r2SCAN run on Sn₃Ti₂O₁₀(110) (#113) finished: ionization potential = 7.74 eV
r2SCAN run on AlLiK₂H₆(011̄2) (#166) finished: ionization potential = 3.48 eV
r2SCAN run on Al₂CoF₉(101̄0) (#164) finished: ionization potential = 9.68 eV
r²SCAN+U run on NiGd₂BaO₅(010) (#71) finished: ionization potential = 5.49 eV
r²SCAN+rVV10 run on Zn₂CdMgTe₄(102) (#121) finished: ionization potential = 5.61 eV
r2SCAN run on ZrNF (R-3m), (0001) surface finished: ionization potential = 6.25 eV
r²SCAN+rVV10 run on monoclinic potassium hexachlorotellurate(IV), (102̄)-oriented surface finished: ionization potential = 6.56 eV
r²SCAN+D4 run on CS2O3F2 (P3121), (01-13) surface finished: ionization potential = 6.67 eV